We ran HSE06 on tantalum incorporated on the polonium sublattice in Cs2 I6 Po1 in Fm3̄m, #225 (1 of 4 replaced) and found that its total spin moment per cell is 1 Bohr magnetons and its largest local magnetic moment (spin contribution) is 0.747 Bohr magnetons.
We ran WC on a (110)-oriented surface of In2 Pd8 Zn1 in C2/m, #12 (3.9 Å thick) and found that its work function φ is 4.54 eV.
We ran GGA-PBEsol on the (101) surface of Sc3GeN in P4/mbm (3.5 Å film) and found that its surface formation energy is 1.65 J/m².
We ran GFN1-xTB (tight binding) on arsenic incorporated on the sulfur sublattice (site 1 of 8) in Mo1 S8 Ta1 W2 in Cm, #8 (1 of 32 replaced) and found that its DOS near E_F (about ±0.4 eV) is 0.524 states/eV per atom.
We ran r²SCAN on a (010)-oriented surface of ordered Si₀.₅Ge₀.₂₅Sn₀.₂₅ in Fmm2, #42 (slab thickness 9.7 Å, H-passivated) and found that its electron affinity χ is 3.68 eV.
We ran HSE06+D3(BJ) on orthorhombic antimony trisulfide and found that its computed largest E_g near the Fermi energy is 1.814 eV and its computed energy separation between the highest filled and lowest empty states is 1.814 eV. Experimentally, it has a band gap of 1.7 eV (orthorhombic, 300 K).
When Ba1 O3 Pt1 Sr1 in C2/m, #12 is calculated with GGA-PBEsol, the average volume per atom is 16.0 Å^3/atom.
We ran HSE06 on a (100)-oriented surface of ordered HgS₀.₆Se₀.₄ in C2, #5 (9.5 Å thick) and found that its computed E_gap is 1.88 eV.
When a (001)-oriented surface of yttrium nickelate in Pnma, #62 (7.7 Å thick) is calculated with LDA, the DOS near E_F (about ±0.2 eV) is 0.419 states/eV per atom, the spin polarisation near the Fermi level is -15.89 % and the largest local magnetic moment (spin contribution) is 0.710 Bohr magnetons.
We ran r²SCAN on a neutral copper-on-silicon antisite (next to 4 Cu and 4 Zr) in Cu2 Nb1 Si4 Zr1 in P4mm, #99 (supercell of 32 atoms) and found that its average nearest-neighbor outward relaxation at the defect site is 0.018 angstrom and its maximum host-atom displacement is 0.052 angstrom.
We ran r²SCAN on a neutral Zn-on-Al antisite in Ti2Ir2Co2ZnAl in P-4m2 (32-atom cell, from the pure elements) and found that its ΔE_f is 1.42 eV.
When Al1 O3 Ti1 in Pnma, #62 is calculated with r²SCAN, the DOS near E_F (about ±0.4 eV) is 0.225 states/eV per atom, the spin polarisation near the Fermi level is 99.94 % and the largest local magnetic moment (spin contribution) is 0.923 Bohr magnetons.
When a two-dimensional structure of Ga1 In1 Se3 in C2/m, #12 (2-layer) is calculated with rVV10, the electron affinity χ is 5.48 eV.
We ran HSE06 on Ga1 Pt4 Sc5 in P4/mmm, #123 (remark: doubtful: it includes the strain energy of another functional's geometry) and found that its ΔH_f is -1.25 eV per atom.
When phosphorus incorporated on the sulfur sublattice (next to 2 Mo and 1 V) in Mo1 S8 Ti1 V2 in Pmm2, #25 (P doping level: 12.5%) is calculated with MGGAC, the DOS near E_F (about ±0.4 eV) is 0.294 states/eV per atom, the spin polarisation near the Fermi level is 14.34 %, the total spin moment per cell is 1.953 Bohr magnetons and the largest local magnetic moment (spin contribution) is 1.533 Bohr magnetons.
We ran HSE12s on a (101)-oriented surface of Mo1 Rh4 Zr5 in P4/mmm, #123 (12.9 Å thick) (remark: doubtful: it includes the strain energy of another functional's geometry) and found that its surface formation energy is 2.32 J/m².
When As4 La3 Sc1 Te4 in Pm, #6 is calculated with GGA-PBEsol, the excess enthalpy over a mechanical mixture of Pnma ScAsTe and Pnma LaAsTe is 18.51 meV per atom.
We ran HSE06 on the (110) surface of CoPt5Ni4 in P4/mmm (7.6 Å film) and found that its computed E_gap is 0.00 eV.
When La1 Ni1 Si1 Sn1 in Cmcm, #63 is calculated with MACE-MPA-0 (machine-learned potential) (remark: without LO-TO splitting), the ω_max(Γ) is 286 cm^-1.
When a (0001)-oriented surface of Ag1 Pt2 Sc4 in R3̄m, #166 (7.4 Å thick) is calculated with r²SCAN, the work function φ is 2.75 eV.
When bromine incorporated on the tellurium sublattice (3-fold site) in Sb4 Te3 in R3̄m, #166 (1 of 12 replaced) is calculated with MS-PBEl, the ΔE_sub is 0.29 eV.
When Cr4Ni in Fmmm is calculated with PET-OMat-S (machine-learned potential), the average volume per atom is 11.4 Å^3/atom.
We ran r²SCAN on Bi substituting for Ti in Ti3Sn in Pm-3m (1 in 24) and found that its ⟨d⟩ from the doped site to its 12 NNs is 3.005 angstrom and its relative change in mean atomic volume is 1.433 %.
We ran mBEEF on a (110)-oriented surface of Bi2 Cd1 Sn1 in I4̄2d, #122 (9.5 Å thick) and found that its electron affinity χ is 4.39 eV.